First-principles data

Compound  Symmetry  Case  Functional  Result
InSnS2  P4/mmm  (110)-oriented surface  r²SCAN+rVV10  work function 4.07 eV
ScAl4N5  R3m  temperature: 300, grain: 20  r²SCAN  lattice thermal conductivity along c at 300 K by the Boltzmann equation in r2SCAN 38.00 W/(m K)
Be2AlF7  P312  (11-20)-oriented surface  r²SCAN  surface energy 0.72 J/m²
LiNi2Si  Fm-3m  (331)-oriented surface, spin-unpolarized  r²SCAN  surface energy 1.51 J/m²
(NO)(B2F7)  P1  -  the Bethe-Salpeter equation for an X-ray absorption spectrum (on r²SCAN's bands)  cross-section at the first peak of the O K edge by the Bethe-Salpeter equation 10.14 Mb
Zr3TaO3NS4  P21  -  HSE06  theoretical band gap 3.08 eV
CuBe2GaTe4  I-4  -  r²SCAN  formation energy -0.39 eV per atom
Nb6AlSb  Pm-3  -  PBEsol  shear modulus 52 GPa; Young's modulus 141 GPa
BiCrO3  R3c  gap: G0W0, wavelength: 193, thickness: 500  r²SCAN+U  theoretical Kane energy of the transition across the least direct gap 0.07 eV
alpha-LiBO2  -  -  an optimally tuned hybrid (PBE-based)  theoretical excess of the least direct gap over the band gap, by the optimally tuned hybrid 0.00 eV; tuned share of exact exchange at short range 38.8 %; spread of the Wannier function that it's tuned on 0.92 Å²
Cs3NbTe4  Pnma  temperature: 300  r²SCAN+rVV10  lattice thermal conductivity along c at 300 K by the Boltzmann equation in r2SCAN 0.18 W/(m K)
MgAl4Ti5N10  P3m1  -  PBEsol with the coupling to phonons  Sommerfeld coefficient γ 22.28 mJ/(mol K²)